monoclinic gallium oxide, Be substituting for Ga (BeGa), charge +1, spin 1, on the Ga site with 4 O at a mean 1.84 Å, about C1 symmetry, nucleus: Ga with 4 O at 1.81 to 1.93 Å, 3.37 Å from the atom with the most spin / r2SCAN on HSE06 geometries (remark: a lower, rearranged state exists) / quadrupole coupling eQVzz/h of ⁶⁹Ga 27.9 MHz / net spin on the atom (in its Voronoi cell) -0.007 electrons
gallium nitride (GaN), H interstitial next to Sn substituting for Ga (H_i–Sn_Ga), charge +1, spin 1/2, about Cs symmetry, nucleus: Ga with 4 N at 1.93 to 1.97 Å, 3.2 Å from the atom with the most spin / PBEsol on HSE06 geometries (remark: this charge is never the stable one) / quadrupole coupling eQVzz/h of ⁶⁹Ga 6.92 MHz / net spin on the atom (in its Voronoi cell) 0.002 electrons